Computed values

compound  space group  system  theory  work function [eV]
USbTe(101)  P4/nmm, #129  terminated by Te over Sb  r2SCAN+rVV10  4.59
La2PdCu(011)  Amm2, #38  terminated by La over Pd  r2SCAN  2.38